DFT results

formula; symmetry; system; experimental value; theory; remark; result
HgZnSe₂; P6₃mc, hexagonal; -; -; PET-MAD-S 1.6 (machine-learned potential); -; "elastic stiffness coefficient c44 17.78 GPa; Hill-averaged Poisson ratio 0.334; v_L (polycrystal) 3.400 km/s; S-wave velocity of the polycrystalline material 1.696 km/s; Debye temperature from elastic constants 191.0 K"
W₂MoCrN₄; Cm, monoclinic; neutral nitrogen-site vacancy (next to 3 Cr and 3 W), 24-atom host supercell; -; DFT (PBEsol); doubtful; mean density of states in a window of roughly ±0.4 eV centred on E_F 0.508 states/eV per atom
Fe₂CoNi(110) slab; P4/mmm, tetragonal; slab thickness = 3.4 Å; -; DFT (PBE); -; vacuum work function 4.32 eV
Hg₅S₃Se₂(112̄0) slab; R3m, rhombohedral; slab thickness = 6.4 Å; -; DFT-LDA; -; ionisation energy 5.72 eV
copper indium ditelluride (CuInTe₂); P4̄m2, tetragonal; 2D slab, N = 2 layers; -; PBE+D3(BJ); -; cleaving energy 0.49 J m-2
WMoAl₁₀; P312, trigonal; zinc at the aluminum position (site 2 of 5), 1/30 substitution; -; DFT (PBE); doubtful: it includes the strain energy of another functional's geometry; substitutional energy 0.65 eV
BaCaF4; R-3m; -; -; DFT (PBEsol); -; "a-axis lattice constant 4.136 angstrom; lattice parameter c 20.00 angstrom; density 4.261 g cm⁻³; mean nearest-neighbour distance 2.411 angstrom; shortest interatomic distance d_min 2.304 angstrom"
Sn₂GeZnO₄; Pm, monoclinic; -; -; optB88-vdW; -; m_h* (harmonic average over directions) 0.598 mₑ
In₂CTe(112̄0) slab; R3m, rhombohedral; slab thickness = 7.9 Å; -; DFT (PBEsol); -; ionisation energy 4.88 eV
In₃AsSb₂(101̄0) slab; P3̄m1, trigonal; slab thickness = 14.2 Å; -; DFT (r2SCAN); doubtful: it includes the strain energy of another functional's geometry; surface energy 0.55 J m-2
Hf₂Ti₂N₄BrCl₃; Pm, monoclinic; -; -; optB88-vdW; -; atomic volume 18.6 Å3/atom
BiSb3; R3m; (11-20) surface, 4.4 Å film; -; DFT (PBEsol); -; vacuum work function 4.38 eV
TiSi2-type titanium digermanide(100) slab; -; slab thickness = 8.7 Å; -; WC; -; vacuum work function 4.01 eV
PtPd₂Ni₃Si₃(010) slab; Amm2, orthorhombic; slab thickness = 10.5 Å; -; DFT (PBEsol); -; vacuum work function 4.85 eV
C40 tantalum disilicide(0001) slab; P6₄22, hexagonal; slab thickness = 8.7 Å; -; revPBE; doubtful: it includes the strain energy of another functional's geometry; surface energy 2.19 J m-2
hcp zinc metal(101̄0) slab; P6₃/mmc, hexagonal; slab thickness = 6.8 Å; -; DFT-LDA; doubtful; mean density of states in a window of roughly ±0.4 eV centred on E_F 0.312 states/eV per atom
SnSi2Ge3; P3m1; Bi substituting for Ge (next to 4 Si), 1 in 12; -; r2SCAN+rVV10; -; mean density of states in a window of roughly ±0.4 eV centred on E_F 0.138 states/eV per atom
fluorite-type cobalt disilicide; -; -; formation enthalpy = -24.6 kcal/mol, or -0.356 eV/atom (298 K); PET-OMat-S (machine-learned potential); -; formation energy per atom -0.44 eV per atom
Ge5C; P3m1; neutral C vacancy, 24-atom cell, Ge-rich; -; DFT (r2SCAN); -; formation energy E_f 1.01 eV
zinc(II) iodide (ZnI₂); P4₂/nmc, tetragonal; 2D slab, N = 3 layers; bulk ZnI2 (I41/acd): band gap = 4.75 eV; DFT-LDA; -; theoretical minimum direct energy gap 2.404 eV
K2RbCl3; I4/mmm; S substituting for Cl (next to 2 K and 4 Rb), 1 in 15; -; DFT (PBEsol); doubtful; maximum atom-resolved spin moment 0.765 μB
AlGaP₂(001) slab; Pmmn, orthorhombic; slab thickness = 21.6 Å; -; DFT (PBEsol); -; mean density of states in a window of roughly ±0.2 eV centred on E_F 0.391 states/eV per atom
HfNiGeSi(010) slab; P2₁/m, monoclinic; slab thickness = 7.3 Å; -; DFT (PBEsol); -; surface energy 1.88 J m-2
ilmenite cadmium metastannate; -; -; -; DFT (PBEsol); -; atomic volume 12.9 Å3/atom
PtPdCo₂(110) slab; Pmmm, orthorhombic; slab thickness = 8.7 Å; -; DFT (PBE); -; "mean density of states in a window of roughly ±0.2 eV centred on E_F 1.258 states/eV per atom; spin polarization near the Fermi level -71.97 %; maximum atom-resolved spin moment 2.009 μB"
TiNbSi₄(010) slab; Amm2, orthorhombic; slab thickness = 5.3 Å; -; DFT (PBE); -; mean density of states in a window of roughly ±0.2 eV centred on E_F 0.683 states/eV per atom
TaSi₂C₂Sn; Imm2, orthorhombic; nitrogen at the carbon position (next to 4 Si), with 25% nitrogen; -; DFT (PBEsol); -; "a-axis lattice constant 2.983 angstrom; b lattice parameter 3.045 angstrom; lattice parameter c 18.82 angstrom; average of the 4 shortest interatomic distances from the doping site 1.892 angstrom; atomic volume change ΔΩ/Ω_0 -1.725 %"
WGeSi(100) slab; I4mm, tetragonal; slab thickness = 6.5 Å; -; optB88-vdW; -; mean density of states in a window of roughly ±0.2 eV centred on E_F 0.740 states/eV per atom
Pt₂GeSi; Pmc2₁, orthorhombic; -; -; DFT (PBE); -; mean density of states in a window of roughly ±0.2 eV centred on E_F 0.246 states/eV per atom
MoWTe4; P-6m2; neutral Te vacancy (next to 3 W), 24-atom cell, from the pure elements; -; PET-OMat-S (machine-learned potential); doubtful: it includes the strain energy of another functional's geometry; formation energy E_f 2.68 eV
Sc2AlN3; Immm; (001) surface, 13.7 Å film; -; DFT (PBEsol); -; theoretical minimum direct energy gap 0.587 eV
AgCu₃O₂; R3̄m, rhombohedral; -; -; DFT (PBE); -; m_h* (harmonic average over directions) 0.578 mₑ